First-principles data

Crystal; Symmetry; Method; Mean distance from Gd to its 18 nearest neighbours [Å]
LaGdLu2Co4Si4; Imm2; PBEsol; 3.339